{"formula": "the reaction COOH* → CO2* + H* on N-terminated ε-TaN(10-11)", "xc": "optB88-vdW//rev-vdW-DF2", "remark": "the same calculation in rev-vdW-DF2 missed its lab check", "barrier height from the adsorbed reactant to the transition state [eV]": 0.37}
{"formula": "cyclo[CH(SiCl3)CHCHCHCH]* → cyclo[CH(SiCl2)CHCHCHCH]* + Cl* on Si-terminated PtSi(011) (b < a < c)", "xc": "RPBE//rev-vdW-DF2", "barrier height from the adsorbed reactant to the transition state [eV]": 1.14, "TS energy vs. gas-phase reactant [eV]": 0.20}
{"formula": "CH2CHCH_ad → CHCHCH_ad + H_ad on IrSi (011) (Si-terminated, axes b < a < c)", "xc": "optB88-vdW//rev-vdW-DF2", "remark": "the same calculation in rev-vdW-DF2 missed its lab check", "barrier height from the adsorbed reactant to the transition state [eV]": 0.81}
{"formula": "dissociation of adsorbed HCOOH into adsorbed CHOH and O on Ru(0001) at an EtCp precoverage of 1.9 nm⁻²", "case": "slab area 1.59 × 10⁻¹⁴ cm² per cell", "xc": "RPBE//rev-vdW-DF2", "barrier height from the adsorbed reactant to the transition state [eV]": 1.21}